Q: What does BEEF-vdW give for trigonal Ga2Fe2S5 (P-3m1) (remark: not the ground state)?
A: The calculated bandgap is 0.00 eV.

Task: estimate the hybrid DFT (HSE06) result for tetragonal SnAlCuSe4 (I-4).
Answer: calculated bandgap 1.80 eV
In experiments on SnAlCuSe4 (tetragonal), the band gap is 1.9 eV.